DFT results

formula  space group  functional  average volume per atom [Å^3/atom]
NiMnTi2N4  P4/mmm  r2SCAN  9.3
Ca6AuO8  #139  r2SCAN  14.3